| Compound | Symmetry | Theory | Crystal density [g/cc] | Formation energy with respect to competing phases [meV/atom] |
|---|---|---|---|---|
| orthorhombic PCl3 | Pnma | r2SCAN+D4 | 2.02 | -98 |